Computed values

Zn4Ni2Y, (100) thin film, about 10 Å thick, orientation given in the ordered crystal's axes, with mercury in place of the outermost zinc
functional: LDA
computed band gap: 0.00 eV

NbTiSi4 in #12
functional: mBEEF
computed band gap: 0.00 eV

VOF (vanadium(III) oxyfluoride) in #92, (001) facet, 9.1 Å thin film
functional: HSE12
computed band gap: 2.99 eV

ZnPt2Fe in #123, (110) facet, 5.9 Å thin film
functional: r2SCAN
computed band gap: 0.00 eV

PtIBrCl in #5
functional: B1WC
computed band gap: 1.48 eV

Ti3Ge in #63, (110) facet, 10.0 Å thin film
functional: HSE06
computed band gap: 0.00 eV

V5Mo3 in P4/mmm, (110) surface, 4.3 Å film
functional: PBEsol
computed band gap: 0.00 eV

Ta2WS5Se in Cm, sheet, 2 layers
functional: r2SCAN+D3(BJ)
computed band gap: 0.00 eV

WTi2 in #11, (010) facet, 4.5 Å thin film
functional: HSE06
computed band gap: 0.00 eV

FeNb2Ta3 in #65
functional: HSEsol
computed band gap: 0.00 eV

WO2F2 (tungsten dioxydifluoride) in #9
functional: r2SCAN+rVV10
computed band gap: 2.64 eV

Ga2Ni5Sb in #139, (100) facet, 9.3 Å thin film
functional: HSE06
computed band gap: 0.00 eV

CuAg in #129, (101) facet, 8.3 Å thin film
functional: HISS
computed band gap: 0.00 eV

Ti3C2N in Immm, (010) surface, 8.5 Å film
functional: r2SCAN
computed band gap: 0.00 eV

CaSrGe in #129
functional: HSE06
computed band gap: 0.88 eV

HgLiRbF6 in #149, (11-20) facet, 10.8 Å thin film
functional: HSE12s+SOC
computed band gap: 0.81 eV